1. gas-phase reaction PhEt → cyclo[C(CH2)CHCHCHCHCH] + CH3, PhEt: ethylbenzene: ωB97M-V//PBE0-D3(BJ) reaction enthalpy at 298 K 328.0 kJ/mol
2. bimolecular gas-phase exchange CrO2Cl2 + BH3 → CrH(O)2Cl + BH2Cl: PW6B95-D3(BJ)//ωB97X-D3(BJ) (remark: not checked against measurements; a species has a lower, rearranged form) reaction enthalpy at 298 K -12.3 kJ/mol
3. gas-phase reaction Hdmap → CH3N(CH3)CH2CHCH2 + H2O, Hdmap: 1-dimethylamino-2-propanol: RPBE//PBE0-D3(BJ) (remark: not checked against measurements) reaction enthalpy at 298 K 38.0 kJ/mol
4. gas-phase reaction AlEt2Cl + HF → AlEtFCl + C2H6: ωB97M(2)//PBE0-D3(BJ) reaction enthalpy at 298 K -189.2 kJ/mol
5. gas-phase reaction CH3CH(CH3)OH → CH3C(CH3)OH + H: rev-vdW-DF2//PBE0-D3(BJ) (remark: not checked against measurements) reaction enthalpy at 298 K 378.4 kJ/mol
6. gas-phase reaction Ta(CH3)3Cl2 → Ta(CH3)3Cl + Cl: CCSD(T)//PBE0-D3(BJ) (remark: not checked against measurements) reaction enthalpy at 298 K 424.3 kJ/mol
7. the gas-phase abstraction HfI4 + CH3 → HfI3 + CH3I: PBE0-D3(BJ)//ωB97X-D3(BJ) (remark: the same calculation in ωB97M-V missed its lab check on transition metals' reaction enthalpies; strong spin-orbit coupling is left out) reaction enthalpy at 298 K 114.9 kJ/mol
8. the gas-phase reaction Mo(iPrCp)2H2 → Mo(iPrCp)2 + H2: r2SCAN-D4//PBE0-D3(BJ) (remark: not checked against measurements) reaction enthalpy at 298 K 111.9 kJ/mol
9. the gas-phase reaction Co(acac)3 → Co(acac)2 + acac, acac: acetylacetonate: ωB97M(2)//PBE0-D3(BJ) (remark: not checked against measurements) reaction enthalpy at 298 K 255.8 kJ/mol
10. protonolysis reaction Rh(CH2CHCH2)3(g) + HCOOH(g) → Rh(CH2CHCH2)2(HCOO)(g) + CH3CHCH2(g): PBE0-D3(BJ)//ωB97X-D3(BJ) (remark: the same calculation in ωB97M-V missed its lab check on transition metals' reaction enthalpies) reaction enthalpy at 298 K -33.1 kJ/mol
11. gas-phase reaction WOI → WI + O: RPBE//PBE0-D3(BJ) (remark: not checked against measurements) reaction enthalpy at 298 K 728.7 kJ/mol
12. gas-phase protolysis Pt(CH3)3Cp + CH3OH → Pt(CH3O)(CH3)2Cp + CH4: r2SCAN-D4//ωB97X-D3(BJ) (remark: the same calculation in ωB97M-V missed its lab check on transition metals' reaction enthalpies) reaction enthalpy at 298 K 10.4 kJ/mol
13. gas-phase reaction tmeda → CH3N(CH3)CH2CH2 + N(CH3)2, tmeda: tetramethylethylenediamine: PBE0-D3(BJ) (remark: not checked against measurements) reaction enthalpy at 298 K 306.9 kJ/mol, reaction entropy at 298 K and 1 bar 220 J/(mol K)
14. bimolecular gas-phase exchange SnCl2 + BH3 → SnHCl + BH2Cl: ωB97M-V//ωB97X-D3(BJ) (remark: not checked against measurements) reaction enthalpy at 298 K 47.7 kJ/mol, Gibbs energy of reaction at 100 °C and 1 bar 42.1 kJ/mol, Gibbs energy of reaction at 200 °C and 1 bar 40.6 kJ/mol, Gibbs energy of reaction at 300 °C and 1 bar 39.1 kJ/mol, Gibbs energy of reaction at 400 °C and 1 bar 37.5 kJ/mol
15. gas-phase reaction Zr(N(CH3)2)3Cp → Zr(N(CH3)2)2(CH3N)Cp + CH3: r2SCAN+rVV10//PBE0-D3(BJ) (remark: not checked against measurements) reaction enthalpy at 298 K 298.3 kJ/mol
16. gas-phase abstraction Ir(EtCp)(chd) + CH3 → Ir(cyclo[C(CH2CH2)CHCHCHCH])(chd) + CH4, chd: 1,3-cyclohexadiene: PW6B95-D3(BJ)//ωB97X-D3(BJ) (remark: the same calculation in ωB97M-V missed its lab check on transition metals' reaction enthalpies) reaction enthalpy at 298 K -19.1 kJ/mol